Simulation summary

* CsClF₂ (010) surface (#58), film thickness 7.6 Å: DFT (LDA) electron affinity 3.08 eV